bare C54-TiSi2(001), C atom (bonded to 3 F, and to Si of the surface) of intact adsorbed CF3, coverage 0.64 per nm² by RPBE ΔSCF on r2SCAN+rVV10 geometries (remark: its lab check passed, but had no case like this; the thin slab distorts; the surface is metastable, as it has a lower form) -> C 1s core-level binding energy relative to EF (calibrated against one experimental peak) 290.42 eV
Si(100)-(2×1) with every dimer capped by one OH and one H, the OH groups aligned on one side of the row, C atom (in a molecule with no bond to the surface; bonded to 2 H and 2 C) of intact adsorbed EtCOOH, at a coverage of 0.85/nm² by PBEsol ΔSCF on r2SCAN+rVV10 geometries (remark: the surface is metastable, as it has a lower form; at best metastable, as a reacted form is lower) -> C 1s BE (vs. E_vac of the adsorbate-free surface, one-point calibration to experiment) 290.19 eV
β-Si3N4 (0001) surface without adsorbates, C atom (in C3H7O; bonded to 3 H and C; C-C 1.51 Å) of reacted iPrOH (split into C3H7O (on Si) and H (on N)), at a coverage of 0.67/nm² by r2SCAN ΔSCF on r2SCAN+rVV10 geometries (remark: its lab check passed, but had no case like this; the surface is metastable, as it has a lower form; other products may be lower) -> C 1s BE (vs. E_vac of the adsorbate-free surface, one-point calibration to experiment) 289.46 eV
bare alpha-Al2O3 (1-102), C atom (bonded to H and 2 C; one of 3 alike) of intact adsorbed pyridine, at a coverage of 0.82/nm² by HSE06 ΔSCF on r2SCAN+rVV10 geometries -> C 1s BE (vs. E_vac of the adsorbate-free surface, one-point calibration to experiment) 291.21 eV